DFT results

1. substitutional chlorine impurity (Cl_O) in low-density (5.24 g cm⁻³) amorphous InGaZnO4, charge -1, as a chloride ion, with two electrons trapped near it, with Cl bonded to Zn at 2.49 Å, In at 2.70 Å: r2SCAN (remark: a learned potential made the glass; the ion has left its site, so it's more like an interstitial near a neutral vacancy; in a larger cell the conduction band may take its electrons) highest local vibrational mode frequency of the defect (harmonic, frozen host) 245 cm^-1, Bader charge of that Cl -0.70 e